{"compound": "a regular Si-Si bond with added NH near the interface of SiO2 on Si(001)", "system": "0.2 Å into the amorphous SiO2 from interface 2", "method": "r2SCAN", "remark": "one site in one model; shallow levels aren't counted; a lower structure may be missing", "stable charge across the gap of Si [e]": 0.00}
{"compound": "regular Hf atom (as a self-trapping site) near the interface of HfO2/nitrided SiO2 on Si(001)", "system": "3.3 Å into amorphous HfO2 from interface 3 (the second SiO2/HfO2 interface), site bonded to 5 O", "method": "HISS", "remark": "one site in one model; shallow levels aren't counted", "stable charge across the gap of Si [e]": 0.00}